CsRbMnHgF6 (P4/nmm); PBE+U (remark: doubtful); electron band mass: 0.52 m0